Formula & Space group & Theory & Remark & Static dielectric constant κ & experiment \\
\hline
tin dioxide & P3$_{2}$21 & DFT (PBEsol) & - & 8.5 & SnO2 (cassiterite, P42/mnm): static permittivity 13 (natural mineral grains) \\
Cd$_{2}$ZnMg$_{3}$S$_{3}$Se$_{3}$ & P31m & DFT (PBEsol) & - & 8.5 & - \\
HfSi$_{2}$N$_{4}$ & Pm & DFT (PBEsol) & - & 10.6 & - \\
ordered Al$_{0.5}$In$_{1.5}$S$_{3}$ & R3 & DFT (PBEsol) & doubtful & 19.3 & - \\
Pb$_{2}$Li$_{6}$NaKO$_{8}$ & P1 & DFT (PBEsol) & - & 12.5 & - \\
ilmenite-type zinc metatitanate & - & DFT (PBEsol) & - & 25.4 & static permittivity 21 (ceramic, at microwave frequency) \\
Al3In2GaN6 & P1 & DFT (PBE) & - & 10.9 & - \\
BeNaCsF$_{4}$ & P6$_{3}$ & DFT (PBEsol) & - & 5.3 & - \\